DFT results

Calculations on cyclo-CCHCH2CH(O)CHCH_ads at the Ru(10-15) surface with RPBE//rev-vdW-DF2 (remark: the same calculation in rev-vdW-DF2 missed its lab check) yield a formation energy (against H2O(g), CH4(g) and H2(g)) of 7.85 eV. Calculations on MoCp adsorbed on Si-terminated Mo3Si(110) with r²SCAN+rVV10//rev-vdW-DF2 (remark: the same calculation in rev-vdW-DF2 missed its lab check) yield a formation energy (against Mo(s), CH4(g) and H2(g)) of 4.88 eV. Calculations on CH3CH2CH2C adsorbate on Al-terminated γ-TiAl (110) with rev-vdW-DF2 (remark: this method missed its lab check) yield a formation energy (against CH4(g) and H2(g)) of 2.58 eV. With DD-PBE0, we obtain for F_O in amorphous In-Ga-Zn-O (In:Ga:Zn = 5:1:6) (at an O site originally bonded to Zn at 1.99 Å, In at 2.05 Å, Zn at 2.12 Å, In at 2.31 Å, Fermi level at the conduction band minimum, against ½F2 and ½O2) (remark: a learned potential made the glass; not checked against measurements; one site in one model) a formation energy (charge +1) of -1.10 eV. With rev-vdW-DF2, we obtain for cyclo[CH2CHCHCHCHCH] adsorbed on the mixed Ru/Si-terminated (110) surface of CsCl-type RuSi (remark: this method missed its lab check) a formation energy (against CH4(g) and H2(g)) of 5.40 eV. Calculations on Cl interstitial in amorphous In-Ga-Zn-O (In:Ga:Zn = 1:4:1) (at a site where it rests at charge -1 as a chloride ion, with Cl bonded to Ga at 2.30 Å, In at 2.55 Å, Fermi level at the conduction band minimum, against ½Cl2) with HISS (remark: a learned potential made the glass; not checked against measurements; one site in one model; includes a lasting rearrangement of the glass) yield a formation energy (charge -1) of -1.39 eV. With r2SCAN, we obtain for an interstitial O2 molecule in amorphous In-Zn oxide (In:Zn = 1:2) (at a site beside a void where it rests at charge 0 as a triplet O2 molecule, with O bonded to In at 2.38 Å, and O bonded to In at 2.57 Å, Fermi level at the conduction band minimum, against O2 gas) (remark: a learned potential made the glass; not checked against measurements, and a related check on crystals missed; without dispersion; one site in one model) a formation energy (charge 0) of 0.94 eV and a formation energy (charge -1) of 0.30 eV. Calculations on a self-trapped-hole peroxide center with net charge +2 in amorphous Ga-Zn mixed oxide ([Ga]:[Zn] = 5:1) (on atoms within a few Å of an O site at the top of the valence band, originally bonded to Ga at 1.86 Å, Zn at 1.96 Å, Zn at 1.97 Å, Ga at 2.14 Å, Fermi level at the conduction band minimum, against the perfect film) with HISS (remark: a learned potential made the glass; not checked against measurements, and a related check on crystals missed; one site in one model) yield a formation energy (charge +2) of 5.75 eV. Calculations on interstitial H near the interface of amorphous HfO2 on amorphous In3GaZn2O8 (0.6 Å into the amorphous HfO2 from interface 1, bonded to 1 O at charge +1, bonded to 2 Hf + 1 Zn at charge -1, Fermi level at the VBM of amorphous In3GaZn2O8, against H2 molecules) with r2SCAN (remark: one site in one model; not checked against measurements) yield a formation energy (charge +1) of -1.60 eV, a formation energy (charge 0) of 2.25 eV and a formation energy (charge -1) of 2.84 eV. With RPBE//rev-vdW-DF2, we obtain for Mo(CH3C(O)CHC(CH2)O) adsorbed on Mo(321) (remark: the same calculation in rev-vdW-DF2 missed its lab check) a formation energy (against Mo(s), CH4(g), H2O(g) and H2(g)) of 5.22 eV. With HISS, we obtain for self-trapped holes (a peroxide at charge +2) in amorphous InGaZnO4 (cooled at 270 K/ps) (on atoms within a few Å of an O site at the top of the valence band, originally bonded to Zn at 1.95 Å, In at 2.10 Å, Ga at 2.12 Å, Ga at 2.13 Å, Fermi level at the conduction band minimum, against the perfect film) (remark: a learned potential made the glass; not checked against measurements, and a related check on crystals missed; one site in one model; includes a lasting rearrangement of the glass) a formation energy (charge +2) of 4.52 eV. Calculations on CH2NC(CH3)NC adsorbed on the Co/Si-terminated CoSi(100) surface with optB88-vdW//rev-vdW-DF2 (remark: the same calculation in rev-vdW-DF2 missed its lab check) yield a formation energy (against CH4(g), NH3(g) and H2(g)) of 4.90 eV.